{"formula": "triclinic GaNi2SeS2", "sg": "P1, #1", "xc": "DFT-r2SCAN", "heat of formation [eV/atom]": -0.5}
{"formula": "orthorhombic BiZnCa2Sb", "sg": "Pmmn, #59", "xc": "r²SCAN+rVV10", "heat of formation [eV/atom]": -0.9}
{"formula": "orthorhombic Rb2FrF3", "sg": "Immm, #71", "xc": "DFT-r2SCAN", "heat of formation [eV/atom]": -2.8}
{"formula": "Zr4MnZn3", "sg": "P4/mmm", "xc": "DFT-r2SCAN", "heat of formation [eV/atom]": -0.2}
{"formula": "orthorhombic CuBa2Sb3", "sg": "Fmmm, #69", "xc": "r²SCAN+rVV10", "heat of formation [eV/atom]": -0.8}
{"formula": "orthorhombic Au3Ag13", "sg": "Amm2, #38", "xc": "DFT-r2SCAN", "heat of formation [eV/atom]": 0.0}
{"formula": "monoclinic Ti2NiCaO6", "sg": "C2/c, #15", "xc": "r²SCAN+U", "heat of formation [eV/atom]": -2.9}
{"formula": "triclinic RbSeBr3", "sg": "P1, #1", "xc": "r²SCAN+rVV10", "heat of formation [eV/atom]": -0.9}
{"formula": "cubic MgRb6Br8", "sg": "Fm-3m, #225", "xc": "r²SCAN+rVV10", "heat of formation [eV/atom]": -1.9}
{"formula": "trigonal Cm2SiI2", "sg": "P-3m1, #164", "xc": "r²SCAN+rVV10", "heat of formation [eV/atom]": -1.2}
{"formula": "Al(OH)2At·2H2O", "sg": "C2/c", "xc": "r²SCAN+rVV10", "heat of formation [eV/atom]": -1.4}
{"formula": "rhombohedral NdTl2KBr6", "sg": "R3, #146", "xc": "r²SCAN+rVV10", "heat of formation [eV/atom]": -1.6}